- BaCaTe2 [P63/mmc, #194]: r²SCAN+rVV10 density 4.84 g/cm³, energy above competing phases 52 meV/atom, cohesive energy 4.33 eV/atom
- K6Li4Ba5Mg5H30 [P1, #1]: r2SCAN electronic permittivity by r2SCAN 3.62
- HfTaMoO6 [P21/c]: r²SCAN+U+rVV10 formation energy -3.1 eV/atom
- TiIrO4 [Cmmm, #65]: r2SCAN density 7.94 g/cm³, energy above competing phases 72 meV/atom, cohesive energy 5.93 eV/atom, states at Fermi level 0.38 per eV per atom
- Zr3Al2Si [Pnma, #62]: r2SCAN volume 19 Å³/atom
- RbMg6(BF4)F12 [P21/m, #11]: HSE06 calculated band gap 9.1 eV
- Cd2SnGeN4 [Pc], (010) surface: the study of adsorption in HSE06+D4 (starting from r²SCAN+rVV10's structures) adsorption energy of S by HSE06+D4 -0.65 eV
- InGaTe2 [P63mc, #186]: r²SCAN+rVV10 net magnetic moment 0.0 μB/atom
- Hg3Te2Se [Imm2]: r²SCAN+rVV10 volume 33 Å³/atom
- (110) Mn2NiPd5 surface [Cmmm, #65]: r2SCAN surface energy 1.7 J/m2
- (100) Pt3InSn5 surface [C2/c, #15]: r2SCAN work function 4.6 eV
- NiPtSi4 [P4/mmm, #123]: r2SCAN net magnetic moment 0.0 μB/atom
- (11-2) Ni3Al4O9 surface [C2/m, #12]: r2SCAN surface energy 1.2 J/m2
- SrY3Si4 [Imm2, #44]: r²SCAN+rVV10 (remark: the magnetic order is undecided) largest atomic moment 0.06 μB, magnetisation 0.04 T, size of the spin polarisation at Fermi level 5 %
- MnTa3S6 [P6322]: r²SCAN+rVV10 calculated band gap 0.0 eV; vs lab value: band gap = 0 eV (metallic, no gap)
- Sr3Zn2Sn2 [Immm, #71]: r2SCAN net magnetic moment 0.0 μB/atom